First-principles data

[DFT-r2SCAN] Sr₂CN₂Cl₂ (space group C2/m, monoclinic), T/K = 600: lattice thermal conductivity without isotope scattering = 2.3 W/(m·K), lattice thermal conductivity κ_L for 100 nm grains = 1.9 W/(m·K), lattice contribution to the thermal diffusivity = 1.3 mm²/s
[DFT-r2SCAN] NaBC₄O₈ (space group Cmcm, orthorhombic), T/K = 300: lattice thermal conductivity without isotope scattering = 1.7 W/(m·K), lattice thermal conductivity κ_L for 100 nm grains = 1.5 W/(m·K), heat-capacity-weighted relative anharmonic linewidth (% of phonon frequency) = 2.8